Calculated properties

When ZrNb2Si2 (zirconium niobium silicide) in No. 127 is calculated with r2SCAN, the average net Bader charge per Zr atom is 1.24 e, the average net Bader charge per Nb atom is 0.64 e and the average net Bader charge per Si atom is -1.26 e.